Task: estimate the r2SCAN+rVV10 result for ZrSiS(001) [P4/nmm] grown on Ge2As2Te5(0001) [P-3m1] (remark: this method failed a lab check: work of separation).
Answer: separation work 0.355 J m-2